{"compound": "EuSi2", "space_group": "P6/mmm", "method": "DFT (r2SCAN)", "width of hyperbolic range [eV]": 0.00, "mean interband ε2 from 800 to 2500 nm": 52}
{"compound": "Al4La3Pt4", "space_group": "Immm", "method": "DFT (r2SCAN)", "width of hyperbolic range [eV]": 0.00, "mean interband ε2 from 800 to 2500 nm": 36}
{"compound": "Al5Cu5Sr2", "space_group": "Amm2", "method": "DFT (r2SCAN)", "width of hyperbolic range [eV]": 0.00, "mean interband ε2 from 800 to 2500 nm": 36}
{"compound": "AgCuGa", "space_group": "C2/m", "method": "DFT (r2SCAN)", "width of hyperbolic range [eV]": 0.00, "mean interband ε2 from 800 to 2500 nm": 39}
{"compound": "Ba2Ni2Rh", "space_group": "R-3m", "method": "r2SCAN+rVV10", "width of hyperbolic range [eV]": 0.00, "mean interband ε2 from 800 to 2500 nm": 25}
{"compound": "InRh6Y5", "space_group": "Immm", "method": "DFT (r2SCAN)", "width of hyperbolic range [eV]": 0.00, "mean interband ε2 from 800 to 2500 nm": 41}
{"compound": "Ga2NiPd", "space_group": "P21", "method": "DFT (r2SCAN)", "width of hyperbolic range [eV]": 0.00, "mean interband ε2 from 800 to 2500 nm": 35}
{"compound": "Au4Ga4In3", "space_group": "Immm", "method": "DFT (r2SCAN)", "width of hyperbolic range [eV]": 0.00, "mean interband ε2 from 800 to 2500 nm": 74}
{"compound": "Mg7Rh2Sn2", "space_group": "Immm", "method": "DFT (r2SCAN)", "width of hyperbolic range [eV]": 0.00, "mean interband ε2 from 800 to 2500 nm": 31}
{"compound": "Ge4LuZr", "space_group": "Amm2", "method": "DFT (r2SCAN)", "width of hyperbolic range [eV]": 0.00, "mean interband ε2 from 800 to 2500 nm": 37}
{"compound": "As2Ni4Y", "space_group": "P42/mnm", "method": "DFT (r2SCAN)", "width of hyperbolic range [eV]": 0.00, "mean interband ε2 from 800 to 2500 nm": 39}
{"compound": "Nb4W3Mo4", "space_group": "C2/m", "method": "DFT (r2SCAN)", "width of hyperbolic range [eV]": 0.00, "mean interband ε2 from 800 to 2500 nm": 39}
{"compound": "Hf2NiSi", "space_group": "P21/m", "method": "DFT (r2SCAN)", "width of hyperbolic range [eV]": 0.00, "mean interband ε2 from 800 to 2500 nm": 38}
{"compound": "NbNi2Zn", "space_group": "P4/mmm", "method": "DFT (r2SCAN)", "width of hyperbolic range [eV]": 0.00, "mean interband ε2 from 800 to 2500 nm": 43}
{"compound": "Ca4NiGa3", "space_group": "Pmm2", "method": "DFT (r2SCAN)", "width of hyperbolic range [eV]": 0.00, "mean interband ε2 from 800 to 2500 nm": 29}
{"compound": "Sr4Cu3Au", "space_group": "Pmm2", "method": "DFT (r2SCAN)", "width of hyperbolic range [eV]": 0.00, "mean interband ε2 from 800 to 2500 nm": 25}
{"compound": "ordered CaMg0.5Zn4.5", "space_group": "R-3m", "method": "DFT (r2SCAN)", "width of hyperbolic range [eV]": 0.00, "mean interband ε2 from 800 to 2500 nm": 56}
{"compound": "Ag7CaGa5", "space_group": "Imm2", "method": "DFT (r2SCAN)", "width of hyperbolic range [eV]": 0.00, "mean interband ε2 from 800 to 2500 nm": 66}
{"compound": "La2NiCu3", "space_group": "Pmm2", "method": "DFT (r2SCAN)", "width of hyperbolic range [eV]": 0.00, "mean interband ε2 from 800 to 2500 nm": 38}
{"compound": "N3RuSr", "space_group": "P2/m", "method": "DFT (r2SCAN)", "width of hyperbolic range [eV]": 0.82, "mean interband ε2 from 800 to 2500 nm": 26}
{"compound": "Ag4CuZn5", "space_group": "P4/mmm", "method": "DFT (r2SCAN)", "width of hyperbolic range [eV]": 0.00, "mean interband ε2 from 800 to 2500 nm": 8.3}
{"compound": "GaMgRu", "space_group": "Pmmm", "method": "DFT (r2SCAN)", "width of hyperbolic range [eV]": 0.00, "mean interband ε2 from 800 to 2500 nm": 17}
{"compound": "NPdRhSr2", "space_group": "P4/mmm", "method": "DFT (r2SCAN)", "width of hyperbolic range [eV]": 0.00, "mean interband ε2 from 800 to 2500 nm": 20}
{"compound": "Cs3Au2I7", "space_group": "I4/mmm", "method": "r2SCAN+rVV10", "width of hyperbolic range [eV]": 0.89, "mean interband ε2 from 800 to 2500 nm": 4.1}
{"compound": "CaCuZn3", "space_group": "Cmcm", "method": "DFT (r2SCAN)", "width of hyperbolic range [eV]": 0.00, "mean interband ε2 from 800 to 2500 nm": 45}
{"compound": "AgGa2Zn5", "space_group": "I4/mmm", "method": "DFT (r2SCAN)", "width of hyperbolic range [eV]": 0.00, "mean interband ε2 from 800 to 2500 nm": 46}
{"compound": "Ga3Mg2Pt4", "space_group": "Cmce", "method": "DFT (r2SCAN)", "width of hyperbolic range [eV]": 0.00, "mean interband ε2 from 800 to 2500 nm": 56}
{"compound": "Sr6Pd2Au", "space_group": "P-31m", "method": "DFT (r2SCAN)", "width of hyperbolic range [eV]": 0.00, "mean interband ε2 from 800 to 2500 nm": 31}
{"compound": "In3Rh2Sc3", "space_group": "P-62m", "method": "DFT (r2SCAN)", "width of hyperbolic range [eV]": 0.00, "mean interband ε2 from 800 to 2500 nm": 47}
{"compound": "Mg2Rh9Zn", "space_group": "P4/mmm", "method": "DFT (r2SCAN)", "width of hyperbolic range [eV]": 0.00, "mean interband ε2 from 800 to 2500 nm": 72}
{"compound": "Ni9S2Sn2", "space_group": "I-4m2", "method": "DFT (r2SCAN)", "width of hyperbolic range [eV]": 0.00, "mean interband ε2 from 800 to 2500 nm": 49}
{"compound": "HfNi4Si2", "space_group": "P42/mnm", "method": "DFT (r2SCAN)", "width of hyperbolic range [eV]": 0.00, "mean interband ε2 from 800 to 2500 nm": 46}